DFT results

crystal	space group	case	functional	remark	result	measured
MgRe₂N₄ (magnesium rhenium nitride)	Pbcn	(2 2 1)-oriented surface	r²SCAN	-	surface energy σ 2.33 J/m^2	-
CaPbBi₂Mn₄Al₂O₁₆	Pm	-	r2SCAN+U+rVV10	-	G 56 GPa; Young's modulus 146 GPa	-
Mn₂GeO₆	Cmmm	-	r²SCAN	-	maximum local magnetic moment 2.42 Bohr magnetons; magnetic polarization J 0.00 T; FM stabilisation energy against the most favourable competing order -42 meV per magnetic atom	-
Ni₂In₂O₇ (nickel indium oxide)	Fd3̄m	-	B3LYP	-	average volume per atom 10.2 A^3/atom	-
W2GeSi3	P4/nmm	-	r²SCAN	-	calculated electronic band gap 0.00 eV	-
intermetallic ZrHg₂Al₅	Pmma	-	r²SCAN	-	magnetic moment 0.00 Bohr magnetons per atom	-
GaAl₃O₆ (gallium aluminum oxide)	R3	-	derived from a search for surface states (r2SCAN)	may differ on a face or cut of like energy	surface-to-bulk band gap ratio (semilocal DFT) 56 %	-
CsB₄O₆	P2₁/c	-	r²SCAN	with most of the surface rearranged	particle elongation (Gibbs–Wulff construction) 2.08; Wulff shape flatness 1.12; weighted surface energy γ̄ (Wulff shape) 0.52 J/m^2; 5 nm particle formation energy -2.353 eV atom⁻¹	-
KNH2	P21/m	-	r²SCAN	-	ΔEf -0.42 eV atom⁻¹	formation enthalpy = -28.25 kcal/mol (298 K)
Rb₃BiO₃ (rubidium bismuth oxide)	P2₁3	-	r2SCAN+rVV10	-	average volume per atom 23.4 A^3/atom	-
K₂YTe₃ (potassium yttrium telluride)	P2/m	-	r²SCAN	-	calculated Eg (direct) 0.38 eV; calculated Eg (with SOC) 0.25 eV	-
michenerite (BiPdTe)	-	-	r²SCAN	-	ΔEf -0.35 eV atom⁻¹	-